Calculated properties

Task: estimate the r²SCAN+rVV10 result for ZrO2:Lu (Pca2₁, 6.25% cation-site substitution, 1.56% of O sites vacant for charge balance) ((111)-oriented film at 0% biaxial strain, single Zr30Lu2O63 special quasirandom structure).
Answer: average Bader charge of Lu 2.21 e, average Bader charge of Zr 2.69 e and average Bader charge of O -1.35 e

Task: estimate the r²SCAN+rVV10 result for antipolar orthorhombic (Pbca) HfO2 with Lu on 6.25% of the cation sites and compensating vacancies on 1.56% of the O sites (stress-free, one quasi-random Hf30Lu2O63 cell).
Answer: average Bader charge of Lu 2.20 e, average Bader charge of Hf 2.73 e and average Bader charge of O -1.37 e